Calculated properties

Crystal, Symmetry, Method, Electronic permittivity by r2SCAN
NaAg3Ge2O6, "P6_322, #182", r2SCAN, 5.40